We ran PBEsol on Ir substituting for Si in orthorhombic MgSiN2 in Pna21 (1 in 8) and found that its net magnetic moment of the simulation cell (spin only) is 1 μ_B and its largest single-site spin moment (m_max) is 0.350 μ_B.

We ran r2SCAN+D3(BJ) on the Li_W defect in WBa2O5 in Pnma (site fraction 1/4) and found that its net magnetic moment of the simulation cell (spin only) is 1 μ_B and its largest single-site spin moment (m_max) is 0.383 μ_B.